DFT results

1. Ga4Se3S (space group P63mc, No. 186), S-site vacancy (V_{S}): r2SCAN+rVV10 with HSE06 band edges zero-phonon transition energy for hole capture by the q = -1 defect 1.14 eV, lattice reorganization energy λ (h⁺ capture, initial q = -1) 0.45 eV, avg. phonon energy (h⁺ capture at q = -1) 19 meV, lower bound to the Huang-Rhys S factor for hole capture at a centre in charge state -1 24.1, classical activation energy for non-radiative capture of a hole by the defect with charge -1 0.27 eV, peak emission energy E_em for hole capture at charge -1 (if radiative) 0.69 eV
2. rutile HfO2 (space group P42/mnm), N on O's site: DFT-HSE06 (remark: further charges may be stable) (1-/0) charge transition level above the VBM 1.94 eV, (1-/0) charge transition level below the CBM 3.70 eV
3. LaInF6(100) (space group Fm-3m, No. 225), terminated by F over LaInF4, from the bulk band edges: DFT-r2SCAN VBM depth below vacuum 10.35 eV
4. orthorhombic CaHfO3 (space group Pnma), (010) surface, ending in O over Hf, from the bulk band edges: DFT-HSE06 electron affinity 0.88 eV
5. YP5O14 (yttrium pentaphosphate) (space group C2/c, No. 15), N-for-O substitution (N_{O}), Wyckoff position 8f (0.24, 0.24, 0.64): DFT-HSE06 (1-/0) charge transition level above the VBM 2.02 eV, (1-/0) charge transition level below the CBM 5.48 eV
6. NaPrTe2 (space group Fd-3m), Zr on Pr's site: r2SCAN+rVV10 with HSE06 band edges (remark: further charges may be stable; 4f levels left out) (0/1+) charge transition level above the VBM 1.36 eV, (0/1+) charge transition level below the CBM 0.26 eV
7. palmierite-type barium orthovanadate, Ba vacancy diffusion, ion charge: 2, path: the easiest that leads in all three directions: r2SCAN on a learned potential's paths migration energy for three-dimensional diffusion 2.97 eV
8. zinc-blende gallium(III) phosphide (space group F-43m, No. 216), Si-vacancy pair (Si_{Ga}–V_{P}): DFT-HSE06 (remark: Si_Ga–v_P can rearrange into a lower defect) (0/2+) charge transition level above the VBM 0.83 eV, (0/2+) charge transition level below the CBM 1.41 eV, (1-/0) charge transition level above the VBM 1.50 eV, (1-/0) charge transition level below the CBM 0.74 eV
9. 2H-molybdenum disulphide (space group P63/mmc, No. 194), Al-for-Mo substitution (Al_{Mo}): DFT-HSE06 (remark: further charges may be stable) (1-/0) charge transition level above the VBM 0.39 eV, (1-/0) charge transition level below the CBM 1.06 eV
10. ZrRhSb (space group F-43m), Rh vacancy: r2SCAN with HSE06 band edges (0/1+) charge transition level above the VBM 1.07 eV, (0/1+) charge transition level below the CBM 0.47 eV, (1-/0) charge transition level above the VBM 1.08 eV, (1-/0) charge transition level below the CBM 0.46 eV, (2-/1-) charge transition level above the VBM 1.21 eV, (2-/1-) charge transition level below the CBM 0.33 eV
11. TiPtGa (space group P63/mmc, No. 194), neutral Ga-site vacancy (V_{Ga}), Ga-rich growth conditions: DFT-r2SCAN E_form 2.14 eV
12. Ba2IrPtIn4(100) (space group Amm2, No. 38), terminated by In over BaIr: DFT-r2SCAN work function 3.62 eV
13. CsAgHfTe3 (space group P21/m, No. 11), Sr-for-Ag substitution (Sr_{Ag}): DD-RSH-CAM (0/1+) charge transition level above the VBM 0.92 eV, (0/1+) charge transition level below the CBM 0.05 eV
14. Sb3AsSe6(10-1) (space group P21/m, No. 11), terminated by Se over As, Se and Sb, from the bulk band edges: DFT-HSE06 VBM depth below vacuum 5.00 eV
15. Al4Sb3As(110) (space group P-43m, No. 215), terminated by Al2SbAs over Al, from the bulk band edges: r2SCAN+rVV10 VBM depth below vacuum 5.08 eV
16. Hf3O3N2 (space group Cmcm), interstitial Hf: r2SCAN with HSE06 band edges (remark: further charges may be stable) zero-phonon transition energy for hole capture by the q = +3 defect 2.73 eV, lattice reorganization energy λ (h⁺ capture, initial q = +3) 0.80 eV, avg. phonon energy (h⁺ capture at q = +3) 59 meV, lower bound to the Huang-Rhys S factor for hole capture at a centre in charge state +3 13.7, classical activation energy for non-radiative capture of a hole by the defect with charge +3 1.16 eV, peak emission energy E_em for hole capture at charge +3 (if radiative) 1.93 eV
17. GeSeS (space group P21/c, No. 14), Sb-for-Ge substitution (Sb_{Ge}): r2SCAN+rVV10 with HSE06 band edges zero-phonon transition energy for hole capture by the q = -1 defect 1.46 eV, lattice reorganization energy λ (h⁺ capture, initial q = -1) 0.35 eV, avg. phonon energy (h⁺ capture at q = -1) 23 meV, lower bound to the Huang-Rhys S factor for hole capture at a centre in charge state -1 15.3, classical activation energy for non-radiative capture of a hole by the defect with charge -1 0.88 eV, peak emission energy E_em for hole capture at charge -1 (if radiative) 1.11 eV
18. AgInW2O8 (silver indium tungstate) (space group P2/c, No. 13), (010) surface plane, terminated by 4 O over AgIn, from the bulk band edges: DFT-HSE06 electron affinity 3.56 eV
19. bixbyite scandia (space group Ia-3, No. 206), migration of the Au interstitial, +1 charge state: DFT-HSE06 three-dimensional migration energy 1.16 eV
20. Ca2Mg2As3(10-1) (space group C2/m, No. 12), terminated by Mg over CaAs2: DFT-r2SCAN surface energy per unit area 0.64 J m-2
21. 3R-tungsten disulphide, Re-for-W substitution (Re_{W}): r2SCAN+rVV10 with HSE06 band edges emission FWHM at 300 K for hole capture in charge state 0 0.21 eV
22. RhGe (space group Pnma), (101) surface, ending in Ge over Ge and 2 Rh: DFT-r2SCAN surface energy per unit area 1.56 J m-2
23. alpha-aluminum oxide (space group R-3c, No. 167), F-Mg pair (F_{O}–Mg_{Al}): PBE0 (0/1+) charge transition level above the VBM 0.67 eV, (2-/0) charge transition level above the VBM 8.35 eV
24. NbRhGe (space group F-43m), Al on Ge's site: r2SCAN with HSE06 band edges (1-/0) charge transition level above the VBM 0.01 eV, (1-/0) charge transition level below the CBM 1.34 eV
25. Al4GeO8 (space group C2/m, No. 12), H interstitial (H_{i}), at the chemical potential limit most favorable to the defect: r2SCAN with HSE06 band edges defect formation energy at the valence band maximum (q = +1) -2.08 eV, defect formation energy at the valence band maximum (q = -1) 6.88 eV
26. tetradymite (Bi2Te2S), neutral Te-site vacancy (V_{Te}), Te-rich growth conditions: r2SCAN+rVV10 formation energy of the unrelaxed defect 2.08 eV, net moment change 0.0 μ_B
27. CaCuAs (space group P63/mmc, No. 194), Co-for-Cu substitution (Co_{Cu}): r2SCAN with HSE06 band edges (remark: further charges may be stable) zero-phonon transition energy for hole capture by the q = -1 defect 0.35 eV, lattice reorganization energy λ (h⁺ capture, initial q = -1) 0.20 eV, avg. phonon energy (h⁺ capture at q = -1) 21 meV, lower bound to the Huang-Rhys S factor for hole capture at a centre in charge state -1 9.7, classical activation energy for non-radiative capture of a hole by the defect with charge -1 0.03 eV
28. Au3TaTe4(100) (space group P-43m, No. 215), terminated by a half layer of Au over 2 Te: r2SCAN+rVV10 Au surface-atom displacement along the outward normal, referenced to the slab center -0.38 angstrom
29. SrP2O6 (strontium metaphosphate) (space group P21/c, No. 14), (010) surface plane, terminated by O over PO, O, O and P, from the bulk band edges: DFT-r2SCAN electron affinity 4.02 eV
30. Lu2SiO5 (lutetium oxyorthosilicate) (space group P21/c, No. 14), H interstitial (H_{i}): DFT-HSE06 (1-/1+) charge transition level above the VBM 4.18 eV, (1-/1+) charge transition level below the CBM 2.17 eV
31. SrP2 (space group P21/c), S on P's site, site 4e at 0.29 0.63 0.93, in the growth that favours it most: r2SCAN with HSE06 band edges defect formation energy at the valence band maximum (q = -1) 3.04 eV
32. SnGeO4 (space group I41md, No. 109): DFT-r2SCAN formation energy relative to the convex hull 50 meV atom⁻¹, atomisation energy per atom 4.88 eV/atom, density 6.60 g/cm³, formation energy with SOC -1.789 eV/atom